Si27C18O45H54 model of organosilicate glass (SiCOH) with a methyl-to-silicon ratio of 2:3, reaction Si-O + NH3 → Si-NH2 + H-O of one molecule with one Si-O bond, attack on Si bonded to 3 O and 1 C, cleaving one 1.64 Å bond to O that bridges 2 Si at 130°, site chosen for low TS energy
functional: PBE0-D3(BJ) on r²SCAN+rVV10 geometries
remark: the glass is a bond-switching model
theoretical gamma-point energy gap of the simulation cell before exposure to the molecule: 7.88 eV
theoretical zone-center band gap of the supercell with the intact molecule next to the reaction site: 6.55 eV
theoretical gamma-point energy gap of the simulation cell at the TS geometry: 6.91 eV
theoretical Γ-point electronic gap of the cell in the reaction's final state: 7.22 eV

hydrogenated amorphous silicon carbide (SiC:H) with 42% H (modelled as Si40C44H60), reaction Si-CH3 + H2O → Si-OH + CH4 of one molecule with one Si-CH3 bond, at one 1.85 Å bond picked for a low transition state, with the attacked Si bonded to 4 C, and the leaving C to 3 H and 1 Si at angles of 105°, 111° and 116° to the bond
functional: PBE0-D3(BJ) on r²SCAN+rVV10 geometries
remark: the glass is a bond-switching model
theoretical gamma-point energy gap of the simulation cell before exposure to the molecule: 4.57 eV
theoretical zone-center band gap of the supercell with the intact molecule next to the reaction site: 4.58 eV
theoretical gamma-point energy gap of the simulation cell at the TS geometry: 4.53 eV
theoretical Γ-point electronic gap of the cell in the reaction's final state: 4.58 eV